With DFT (PBEsol), we obtain for Sr2TiNbO6 (P4/mmm) a density of states N(E) averaged over approximately E_F ± 0.4 eV of 0.204 states/eV per atom.
With PW91, we obtain for NbAl2Ga (I-4m2) a density of states N(E) averaged over approximately E_F ± 0.4 eV of 0.169 states/eV per atom.
With DFT-LDA, we obtain for bismuth incorporated on the niobium sublattice in Nb2CN (R-3m) (substituted fraction x = 1/14) a density of states N(E) averaged over approximately E_F ± 0.4 eV of 0.330 states/eV per atom.
Calculations on CoRhCu2Al8 (P422) with DFT (PBEsol) yield a density of states N(E) averaged over approximately E_F ± 0.4 eV of 0.452 states/eV per atom and an energy relative to the composition-weighted average of RhCuAl4 and CoCuAl4 in their I422 forms of -0.481 meV/atom.
Calculations on RhAl3 (Pm-3m) with DFT (PBE) yield a density of states N(E) averaged over approximately E_F ± 0.4 eV of 0.305 states/eV per atom.
With DFT-LDA, we obtain for a neutral native gallium interstitial in MnGa4 (Im-3m) (supercell of 30 atoms) a density of states N(E) averaged over approximately E_F ± 0.4 eV of 0.466 states/eV per atom, a degree of spin polarisation around E_F of 4.80 %, a total magnetic moment per cell of 0.846 μB and a largest on-site spin moment of 1.410 μB.
With MS2, we obtain for Ti3Ta3Al2C4 (P3m1) a density of states N(E) averaged over approximately E_F ± 0.4 eV of 0.357 states/eV per atom.
Calculations on NbSb2O3 (P4/mmm) with WC yield a density of states N(E) averaged over approximately E_F ± 0.4 eV of 0.394 states/eV per atom.
With LAK, we obtain for Fe2PtNi9 (P-3m1) a density of states N(E) averaged over approximately E_F ± 0.4 eV of 0.686 states/eV per atom, a degree of spin polarisation around E_F of -59.20 % and a largest on-site spin moment of 3.253 μB.
With AM05, we obtain for a neutral native zirconium interstitial in rock-salt zirconium monocarbide (supercell of 54 atoms) a density of states N(E) averaged over approximately E_F ± 0.4 eV of 0.211 states/eV per atom.
Calculations on YBaCuFeO5 (P4mm) with r2SCAN meta-GGA (remark: doubtful) yield a density of states N(E) averaged over approximately E_F ± 0.4 eV of 0.138 states/eV per atom and a degree of spin polarisation around E_F of 9.51 %.
With DFT (PBEsol), we obtain for Ti2HfMoC4 (P2/m) a density of states N(E) averaged over approximately E_F ± 0.4 eV of 0.355 states/eV per atom.
Calculations on a neutral Sn vacancy in A15 Zr3Sn (Pm-3n) (32-atom cell) with r2SCAN meta-GGA yield a density of states N(E) averaged over approximately E_F ± 0.4 eV of 1.227 states/eV per atom.
Calculations on niobium incorporated on the molybdenum sublattice in TaMoS4 (P-6m2) (substituted fraction x = 1/4) with vdW-DF-cx (remark: doubtful) yield a density of states N(E) averaged over approximately E_F ± 0.4 eV of 0.458 states/eV per atom.
Calculations on a neutral C vacancy (next to 3 Si and 1 Sn) in Sn2Si3C4Ge (P3m1) (40-atom cell) with r2SCAN meta-GGA yield a density of states N(E) averaged over approximately E_F ± 0.4 eV of 0.122 states/eV per atom.
Calculations on ZnBi (Pbca) with DFT-LDA yield a density of states N(E) averaged over approximately E_F ± 0.4 eV of 0.120 states/eV per atom.
With PW91, we obtain for tantalum incorporated on the niobium sublattice in β-niobium subnitride (dopant: Ta, 16.7%) a density of states N(E) averaged over approximately E_F ± 0.4 eV of 0.409 states/eV per atom.
Calculations on B substituting for C in Zr2CS MAX phase (P63/mmc) (1 in 8) with DFT (PBEsol) (remark: doubtful: the average over energy may be far from the value at the Fermi level itself, and can even change the other way) yield a density of states N(E) averaged over approximately E_F ± 0.4 eV of 0.203 states/eV per atom.
Calculations on MnFePtNi (P4mm) with DFT (PBEsol) yield a density of states N(E) averaged over approximately E_F ± 0.4 eV of 0.923 states/eV per atom, a degree of spin polarisation around E_F of -27.00 % and a largest on-site spin moment of 3.330 μB.
With DFT (PBEsol), we obtain for 1T-platinum(IV) selenide (P-3m1) a density of states N(E) averaged over approximately E_F ± 0.4 eV of 0.265 states/eV per atom.
Calculations on cubic cobalt diselenide with r2SCAN meta-GGA yield a density of states N(E) averaged over approximately E_F ± 0.4 eV of 0.318 states/eV per atom, a degree of spin polarisation around E_F of 82.78 % and a largest on-site spin moment of 1.049 μB.
With DFT (PBEsol), we obtain for nickel incorporated on the platinum sublattice (next to 12 Pt) in Pt7Au (Fm-3m) (substituted fraction x = 1/28) a density of states N(E) averaged over approximately E_F ± 0.4 eV of 1.274 states/eV per atom and a degree of spin polarisation around E_F of -5.06 %.
Calculations on Cd substituting for Ag (13-fold site) in Ag2NiSn (P4/nmm) (12.5% Cd) with r2SCAN meta-GGA yield a density of states N(E) averaged over approximately E_F ± 0.4 eV of 0.413 states/eV per atom.
With DFT (PBEsol), we obtain for TiNbB4 (P6/mmm) a density of states N(E) averaged over approximately E_F ± 0.4 eV of 0.248 states/eV per atom.
With AM05, we obtain for molybdenum incorporated on the titanium sublattice in Ti2CN (R-3m) (dopant: Mo, 25%) a density of states N(E) averaged over approximately E_F ± 0.4 eV of 0.353 states/eV per atom.
Calculations on Fe2Ni2B3 (C2/c) with TPSS (remark: doubtful: the average over energy may be far from the value at the Fermi level itself, and can even change the other way) yield a density of states N(E) averaged over approximately E_F ± 0.4 eV of 0.669 states/eV per atom.
Calculations on TiCrB4 (P6/mmm) with WC yield a density of states N(E) averaged over approximately E_F ± 0.4 eV of 0.455 states/eV per atom, a degree of spin polarisation around E_F of 52.04 % and a largest on-site spin moment of 1.567 μB.
With RPBE, we obtain for a neutral magnesium-on-zirconium antisite in MgCu2ZrC2 (P4/mmm) (supercell of 24 atoms) a density of states N(E) averaged over approximately E_F ± 0.4 eV of 0.434 states/eV per atom.
With r²SCAN+D3(BJ), we obtain for phosphorus incorporated on the boron sublattice in ThB2C (R-3m) (substituted fraction x = 1/12) a density of states N(E) averaged over approximately E_F ± 0.4 eV of 0.306 states/eV per atom.
Calculations on a neutral carbon interstitial defect in barium metal-I (supercell of 32 atoms) with DFT (PBEsol) yield a density of states N(E) averaged over approximately E_F ± 0.4 eV of 1.452 states/eV per atom.
Calculations on niobium incorporated on the zirconium sublattice in MgCu2-type ZrV2 (substituted fraction x = 1/8) with DFT (PBEsol) yield a density of states N(E) averaged over approximately E_F ± 0.4 eV of 1.721 states/eV per atom.
With r²SCAN+rVV10, we obtain for VW2NbS8 (Pmm2) a density of states N(E) averaged over approximately E_F ± 0.4 eV of 0.176 states/eV per atom, a degree of spin polarisation around E_F of -32.46 % and a largest on-site spin moment of 1.165 μB.